## amorphous InGaZnO4 of low density (5.24 g/cm³), nearest metal to an H on metal at an O vacancy holding one H (charge -1; with two electrons trapped on metals)
LAK on r²SCAN geometries results
remark: such values missed their lab check; a learned potential made the glass; some sites may ionize in a larger cell; most sites are probably less stable than at charge +1
mean absolute ⁶⁷Zn NQCC (C_Q) across 8 sites where that atom is Zn: 28.8 MHz
lower end of the range of ⁶⁷Zn C_Q magnitudes across 8 sites occupied by zinc: 16.1 MHz
⁶⁷Zn NMR quadrupolar coupling magnitude abs(C_Q), highest of 8 Zn sites: 52.3 MHz
standard deviation (1σ) of the magnitude of the ⁶⁷Zn quadrupolar coupling constant C_Q over 8 Zn sites: 12.8 MHz